First-principles data

[r2SCAN+rVV10] MeCHO adsorbed on amorphous SiO2 with 4.1 F per nm², coverage 0.69 per nm², intact (remark: one small patch, and a learned potential made the glass; the surface is metastable, as it has a lower form; at best metastable, as a reacted form is lower in r2SCAN+rVV10): net Bader charge on the adsorbate = 0.01 e, vacuum level shift on adsorption = -0.29 eV
[rev-vdW-DF2] cyclo[C(C(C)(CH3))CHCHC(CH)CHCH] adsorbed on Ru(10-11): net Bader charge on the adsorbate = -1.18 e, work function change on adsorption (one adsorbate per 1.59 nm²) = -0.68 eV, highest harmonic wavenumber of the adsorbate = 3067 cm-1